Computed values

compound  system  method  remark  result
MoCl adsorbed on Si-terminated hexagonal MoSi2(10-11)  -  r²SCAN+rVV10//rev-vdW-DF2  the same calculation in rev-vdW-DF2 missed its lab check  formation energy relative to Mo(s), HCl(g) and H₂(g) -1.22 eV
2H-filled V_O in a-InGaZnO₄ (cooled at 270 K/ps)  mean over sites, Fermi level at the conduction band minimum, against ½O2 and ½H2  DD-PBE0  a learned potential made the glass; not checked against measurements  formation energy in charge state +2 3.44 eV; formation energy in charge state 0 3.64 eV
MoF₂ on N/Mo(110) at an N precoverage of 8.0 atoms/nm²  1.12 nm² cell  RPBE//rev-vdW-DF2  the same calculation in rev-vdW-DF2 missed its lab check on clean surfaces; the surface itself rearranges  formation energy relative to Mo(s), HF(g) and H₂(g) -1.42 eV; adsorption energy relative to that on the clean surface (positive = destabilized) 0.00 eV
vacant O site near the boundary between non-crystalline HfO₂ and non-crystalline InGaZn₄O₇  5.1 Å into the amorphous InGaZn4O7 from interface 2, at a site bonded to 2 Ga + 2 Zn, Fermi level at the VBM of amorphous InGaZn4O7, against O2 molecules  HISS  one site in one model; not checked against measurements  defect formation energy in charge state 0 4.55 eV
near-interface oxygen vacancy in a-SiO₂/a-InGaZnO₄, structural model 2  2.9 Å into the amorphous SiO2 from interface 1, at a site bonded to 2 Si, Fermi level at the VBM of amorphous InGaZnO4, against O2 molecules  DFT-HSE06  one site in one model; includes a wider rearrangement of the stack; the carrier is trapped on other atoms nearby; not checked against measurements  defect formation energy in charge state 0 3.11 eV
Ru(0001) with adsorbed CH₃C(C)CH₃  -  RPBE//rev-vdW-DF2  the same calculation in rev-vdW-DF2 missed its lab check  formation energy w.r.t. CH₄(g) + H₂(g) 3.62 eV
SiClI₂ on Ni/Si-terminated NiSi(111)  -  r²SCAN+rVV10//rev-vdW-DF2  the same calculation in rev-vdW-DF2 missed its lab check  reaction energy of formation from gaseous HCl, SiH₄, HI and H₂ -3.85 eV
Si(CH₃)₂(OC(CF₃)(CHC(CF₃)(O))) adsorbed on the Ir(111) surface  -  RPBE//rev-vdW-DF2  the same calculation in rev-vdW-DF2 missed its lab check  formation energy against CH₄(g), SiH₄(g), H₂O(g), HF(g) and H₂(g) 11.50 eV
Ta(CH3C(CH2)(CH3)N)(N(CH3)2)3 adsorbed on N-terminated ε-TaN(10-11)  -  RPBE//rev-vdW-DF2  the same calculation in rev-vdW-DF2 missed its lab check  ΔEf [Ta(s), CH₄(g), NH₃(g), H₂(g) reference] 9.15 eV
Rh(111) with adsorbed Zn(C₂H₅)  -  RPBE//rev-vdW-DF2  the same calculation in rev-vdW-DF2 missed its lab check  formation energy relative to Zn(s), CH₄(g) and H₂(g) 0.92 eV
Al(acac)Cl adsorbed on Al/Ni-terminated NiAl(110)  acac: acetylacetonate  optB88-vdW//rev-vdW-DF2  the same calculation in rev-vdW-DF2 missed its lab check  formation energy w.r.t. Al(s) + CH₄(g) + H₂O(g) + HCl(g) + H₂(g) 0.56 eV
one added water molecule (whole or as two hydroxyls) in amorphous In-Ga oxide (In:Ga = 1:1)  at a site beside a void where it rests at charge 0 as two hydroxyls, with O bonded to In at 2.13 Å, In at 2.21 Å, and O bonded to In at 2.13 Å, In at 2.14 Å, Fermi level at the conduction band minimum, against water vapour  DFT-r2SCAN  a learned potential made the glass; not checked against measurements, and a related check on crystals missed; without dispersion; one site in one model  formation energy in charge state 0 -1.05 eV
O at an interstitial site in amorphous Ga-Zn oxide (Ga:Zn = 1:1 at. ratio)  at a site where it rests at charge 0 as a peroxide ion, with O bonded to Zn at 2.02 Å, Ga at 2.04 Å, Zn at 2.25 Å, and O bonded to Zn at 1.99 Å, Zn at 2.02 Å, Fermi level at the conduction band minimum, against ½O2  DFT-r2SCAN  a learned potential made the glass; not checked against measurements, and a related check on crystals missed; one site in one model  formation energy in charge state 0 0.77 eV; formation energy in charge state -2 -1.67 eV
SiIN(C(CH₃)(NCH(CH₃)₂))(CH(CH₃)₂) adsorbate on the Co/Si-terminated CoSi(100) slab  -  optB88-vdW//rev-vdW-DF2  the same calculation in rev-vdW-DF2 missed its lab check  formation energy against CH₄(g), NH₃(g), SiH₄(g), HI(g) and H₂(g) 3.06 eV
Cl occupying the oxygen site in amorphous 2:2:1 In-Ga-Zn oxide  at an O site originally bonded to Ga at 1.86 Å, In at 2.09 Å, In at 2.23 Å, Fermi level at the conduction band minimum, against ½Cl2 and ½O2  HISS  a learned potential made the glass; not checked against measurements; one site in one model; the ion has left its site, so it's more like an interstitial near a neutral vacancy  formation energy in charge state -1 2.00 eV
cyclo[CH₂CH₂CH₂CH₂CH] on Ni-terminated δ-Ni₂Si(100) (axes b < a < c)  -  r²SCAN+rVV10//rev-vdW-DF2  the same calculation in rev-vdW-DF2 missed its lab check  formation energy w.r.t. CH₄(g) + H₂(g) 3.59 eV
N₂ as a molecular interstitial in an amorphous oxide with cation composition In:Zn = 1:1  at a site beside a void where it rests at charge 0 as an N2 molecule, with N bonded to In at 2.41 Å, and N bonded to no metal, Fermi level at the conduction band minimum, against N2 gas  DFT-r2SCAN  a learned potential made the glass; not checked against measurements; without dispersion; one site in one model  formation energy in charge state 0 1.13 eV
Mo(NH)(CO)₃ adsorbate on the mixed molybdenum/nitrogen termination of beta-Mo₂N(001)  -  RPBE//rev-vdW-DF2  the same calculation in rev-vdW-DF2 missed its lab check  formation energy w.r.t. Mo(s) + CH₄(g) + H₂O(g) + NH₃(g) + H₂(g) 5.21 eV
Al(N(CH₃)₂)(CH₃) fragment on the aluminum-terminated Al₃Ta(110) surface  -  rev-vdW-DF2  this method missed its lab check  ΔEf [Al(s), CH₄(g), NH₃(g), H₂(g) reference] 0.72 eV
Cl occupying the oxygen site in amorphous 1:3:2 In-Ga-Zn oxide  at an O site originally bonded to Ga at 1.85 Å, In at 2.09 Å, In at 2.09 Å, Fermi level at the conduction band minimum, against ½Cl2 and ½O2  HSE06 (relaxed in HSE06)  a learned potential made the glass; not checked against measurements; one site in one model  formation energy in charge state +1 2.69 eV; formation energy in charge state -1 3.14 eV
self-trapped holes (a peroxide at charge +2) in amorphous Ga2O3  on atoms within a few Å of an O site at the top of the valence band, originally bonded to Ga at 1.87 Å, Ga at 1.98 Å, Ga at 2.07 Å, Fermi level at the conduction band minimum, against the perfect film  HISS  a learned potential made the glass; not checked against measurements, and a related check on crystals missed; a single hole may be bound too weakly; one site in one model  formation energy in charge state +1 2.86 eV
Ti(CH3)Cl adsorbed on N/Ti-terminated TiN(100)  -  optB88-vdW//rev-vdW-DF2  the same calculation in rev-vdW-DF2 missed its lab check  ΔEf [Ti(s), CH₄(g), HCl(g), H₂(g) reference] -1.63 eV
SiClCH₃(ads) on HfSi(210) (Si-term., b < c < a)  -  RPBE//rev-vdW-DF2  the same calculation in rev-vdW-DF2 missed its lab check; some starts fell apart, so it may be short-lived  reaction energy of formation from gaseous CH₄, SiH₄, HCl and H₂ -0.75 eV
RuCl adsorbed on Al-terminated RuAl(100) precovered with 5.6 I per nm²  1.07 nm² cell  rev-vdW-DF2  this method missed its lab check on clean surfaces  formation energy relative to Ru(s), HCl(g) and H₂(g) 0.28 eV; adsorption energy relative to that on the clean surface (positive = destabilized) 0.74 eV
interstitial O in amorphous In-Ga oxide (In:Ga = 1:5)  at a site where it rests at charge 0 as a peroxide ion, with O bonded to Ga at 1.89 Å, In at 2.19 Å, and O bonded to Ga at 1.92 Å, Ga at 1.99 Å, Fermi level at the conduction band minimum, against ½O2  DD-PBE0  a learned potential made the glass; not checked against measurements, and a related check on crystals missed; one site in one model  formation energy in charge state 0 1.09 eV; formation energy in charge state -2 -2.77 eV
Al(C₂H₅)₃Br on Al/Sc-terminated Al₃Sc(111)  -  RPBE//rev-vdW-DF2  the same calculation in rev-vdW-DF2 missed its lab check  ΔEf [Al(s), HBr(g), CH₄(g), H₂(g) reference] 3.67 eV
Al(iPr-amd)(CH3) adsorbed on Cu(111)  iPr-amd: N,N'-diisopropylacetamidinate  r²SCAN+rVV10//rev-vdW-DF2  the same calculation in rev-vdW-DF2 missed its lab check  ΔEf [Al(s), CH₄(g), NH₃(g), H₂(g) reference] 5.48 eV
CH3CH2C adsorbed on Al-terminated θ-CuAl2(001)  -  optB88-vdW//rev-vdW-DF2  the same calculation in rev-vdW-DF2 missed its lab check  formation energy w.r.t. CH₄(g) + H₂(g) 1.90 eV
(CH₃)₃CN* on Si-terminated TaSi₂(101̄2)  -  rev-vdW-DF2  this method missed its lab check  formation energy (gas-phase references: CH₄, NH₃, H₂) 1.53 eV
V_O near the interface of SiO₂ and Si₃N₄, with SiO₂ on top  2.6 Å into the amorphous SiO2 from interface 2, at a site bonded to 2 Si, Fermi level at the VBM of amorphous Si3N4, against O2 molecules  DFT-r2SCAN  one site in one model; not checked against measurements  defect formation energy in charge state +1 5.19 eV; defect formation energy in charge state 0 4.79 eV
N₂ as a molecular interstitial in an amorphous oxide with cation composition Ga:Zn = 2:1  at a site beside a void where it rests at charge 0 as an N2 molecule, with N bonded to no metal, and N bonded to Zn at 2.50 Å, Fermi level at the conduction band minimum, against N2 gas  HISS  a learned potential made the glass; not checked against measurements; without dispersion; one site in one model  formation energy in charge state 0 1.02 eV
F_O defect in a-In-Ga-O (In/Ga = 1/2)  at an O site originally bonded to Ga at 1.89 Å, Ga at 2.10 Å, In at 2.21 Å, In at 2.24 Å, Fermi level at the conduction band minimum, against ½F2 and ½O2  DFT-r2SCAN  a learned potential made the glass; not checked against measurements; one site in one model; in a larger cell the conduction band may take its electrons; includes a lasting rearrangement of the glass  formation energy in charge state -1 0.70 eV